Q: What does HSE06 on r2SCAN geometries give for an O atom (bonded to 1 In and 3 Zn; 2.80 Å from the defect) at interstitial H (charge -1; as H on metal; nearest metals Zn at 1.7 Å, In at 2.3 Å, In at 2.4 Å, In at 2.5 Å and In at 3.0 Å) in a-InGaZnO (In:Ga:Zn = 4:1:1) (remark: such values missed their lab check; a learned potential made the glass; usually not the lowest form at this charge; includes a lasting rearrangement of the glass; the sign means little, as η is near 1)?
A: The ¹⁷O quadrupole coupling constant (C_Q) is -1.00 MHz.

Task: estimate the r2SCAN result for an O atom (bonded to 1 In, 1 Ga and 1 Zn at 1.84 to 2.09 Å) in amorphous InGaZnO4 with a low mass density of 4.75 g cm⁻³ (melt-quench model no. 3, without defects) (remark: such values missed their lab check; a learned potential made the glass).
Answer: ¹⁷O quadrupole coupling constant (C_Q) 4.62 MHz and quadrupole asymmetry parameter η 0.28

Q: What does HSE06 on r2SCAN geometries give for an O atom (bonded to 3 Ga; 2.40 Å from the defect) at an O vacancy (charge +2; the missing O was bonded to 3 Ga; nearest metals Ga at 1.9 Å, Ga at 2.0 Å, Ga at 2.1 Å, Ga at 2.7 Å and Ga at 2.9 Å) in amorphous Ga2O3 (remark: such values missed their lab check; a learned potential made the glass)?
A: The ¹⁷O quadrupole coupling constant (C_Q) is 7.18 MHz.

Q: What does HSE06 on r2SCAN geometries give for an O atom (bonded to 3 In and 1 Zn; 3.03 Å from the defect) at an O vacancy holding one H (charge -1; as H on metal; the missing O was bonded to 3 In; nearest metals In at 1.8 Å, In at 2.0 Å, In at 2.5 Å, Zn at 2.6 Å and In at 3.6 Å) in a-InGaZnO (In:Ga:Zn = 3:1:1) (remark: such values missed their lab check; a learned potential made the glass; metals trap two of the electrons, and in HSE06 such forms are almost never as stable as charge +1)?
A: The ¹⁷O quadrupole coupling constant (C_Q) is 2.20 MHz.

Q: What does HSE06 on r2SCAN geometries give for an O atom (bonded to 1 In, 1 Ga and 1 Zn; 3.29 Å from the defect) at interstitial H (charge -1; as a hydroxyl; nearest metals Zn at 2.4 Å, Zn at 2.5 Å, Zn at 2.6 Å, In at 2.8 Å and Zn at 3.1 Å) in a-InGaZnO (In:Ga:Zn = 1:1:2) (remark: such values missed their lab check; a learned potential made the glass; it may ionize in a larger cell; metals trap two of the electrons, and in HSE06 such forms are almost never as stable as charge +1)?
A: The ¹⁷O quadrupole coupling constant (C_Q) is 5.20 MHz.

Task: estimate the LAK on r2SCAN geometries result for an O atom (bonded to 2 In and 2 Zn at 2.06 to 2.20 Å) in a-InGaZnO (In:Ga:Zn = 4:2:3) (melt-quench model no. 3, without defects) (remark: such values missed their lab check; a learned potential made the glass).
Answer: ¹⁷O quadrupole coupling constant (C_Q) 2.20 MHz

Q: What does LAK on r2SCAN geometries give for an O atom (bonded to 4 In; 3.09 Å from the defect) at interstitial H (charge +1; as a hydroxyl; nearest metals In at 2.6 Å, Zn at 2.6 Å, In at 2.7 Å, In at 2.9 Å and In at 3.0 Å) in a-InZnO (In:Zn = 1:1) (remark: such values missed their lab check; a learned potential made the glass; includes a lasting rearrangement of the glass)?
A: The ¹⁷O quadrupole coupling constant (C_Q) is -2.33 MHz.

Task: estimate the r2SCAN result for an O atom (bonded to 2 In, 1 Ga and 1 Zn at 1.83 to 2.27 Å) in amorphous In-Ga-Zn oxide (In:Ga:Zn = 2:1:1) (defect-free, quenched sample 3) (remark: such values missed their lab check; a learned potential made the glass).
Answer: ¹⁷O quadrupole coupling constant (C_Q) 2.28 MHz and quadrupole asymmetry parameter η 0.73